First-principles data

With r²SCAN-L, we obtain for InGaAlN3 (indium gallium aluminum nitride) (I4mm, no. 107) a harmonic average of the effective mass of holes over crystal directions of 0.749 m_0.
With PBEsol, we obtain for boron subarsenide (R-3m, no. 166) (remark: doubtful) a harmonic average of the effective mass of holes over crystal directions of 0.753 m_0.